Within r²SCAN, Hg16Cd15TcO16Se16 (P1) is found to have a D_calc of 7.88 g/cm^3, an E_hull (compound itself excluded from the hull) of 171 meV/atom, a cohesive energy per atom of 2.41 eV/atom and a Fermi-level density of states of 0.04 per eV per atom. a (211)-oriented Y4CN surface (Imma) was studied in r2SCAN+rVV10, where its surface energy σ equals 1.4 J/m2. TiW3 (Fm-3m) was studied in GGA-PBEsol, where its E_f equals -0.1 eV/atom. Within r²SCAN, Ba5Bi3O (Pnma) is found to have an E_f of -1.5 eV/atom. Within r²SCAN, Sr3Sc2O5Br2 (I4/mmm) is found to have a mean atomic volume of 18 Å^3/atom. Within r2SCANh, Be8Sn7CAs12P4 (P1) is found to have a magnetization M of 0.0 μB per atom. Within r²SCAN, LuCu4Al8 (I4/mmm) is found to have a mean atomic volume of 15 Å^3/atom. Hf3ZrO8 (P-1) was studied in r²SCAN, where its elongation of the equilibrium morphology equals 1.076, its flatness of the equilibrium crystal habit equals 1.1, its surface area fraction of the dominant form on the equilibrium crystal shape equals 27 %, its Wulff-shape surface energy Σγ_hkl A_hkl/ΣA_hkl equals 1.36 J/m2, its formation energy at a particle size of 5 nm equals -3.682 eV/atom and its equilibrium morphology sphericity equals 0.87.